Simulation summary

Formula, System, Theory, Remark, Result
"ZrO₂ in the tetragonal P42/nmc structure with La replacing 6.25% of the cations, charge-balanced by vacancies on 1.56% of the O sites", "film constrained in plane to the (001) net of the polar phase, biaxially strained by -2%, own lowest-energy orientation, alloy modeled by one Zr₃₀La₂O₆₃ SQS", HSE06 on r2SCAN+rVV10 geometries, not checked against measurements, theoretical energy band gap (counting any defect levels) 5.6 eV
magnesium cluster (n = 2) on a bare TiN(111) substrate with an titanium-terminated surface, most stable flat-lying geometry, DFT-PBEsol, the slab's magnetism may be an artefact, "min. d(Mg–Mg), intracluster 3.29 Å; distance to the nearest surface Ti atom 2.82 Å; ms of the cluster (Hirshfeld, net) 0.0 μB; adhesion energy from a single-point free-cluster reference at the supported geometry (positive if bound) 4.10 eV"
hafnium dioxide, "Hf primary knock-on atom (PKA), monoclinic baddeleyite structure, axes a < b < c, β = 99°, bonded to 7 O, 192-atom cell at 0 K, kicked about 3° off [100], 33° from pointing at a bonded neighbour, on a line that passes 1.1 Å from the O atom 1.7 Å ahead, one trajectory after a recoil of 14.3 eV", r2SCAN molecular dynamics, "may be off, as a trajectory didn't conserve energy well", kinetic energy of the primary knock-on atom at 92.04 fs 0.73 eV; kinetic energy of the primary knock-on atom at 137.04 fs 0.14 eV; kinetic energy of the primary knock-on atom at 208.29 fs 0.56 eV; kinetic energy of the primary knock-on atom at 309.53 fs 1.90 eV; kinetic energy of the primary knock-on atom at 463.28 fs 0.02 eV; kinetic energy of the primary knock-on atom at 695.77 fs 0.06 eV
"e + SnH₃(SiH₃) → SiH₃ + SnH₃+ + 2e (dissociative ionization, gas phase)", -, ωB97M-V//ωB97X-D3(BJ), not checked against measurements, 0 K thermochemical threshold energy 10.41 eV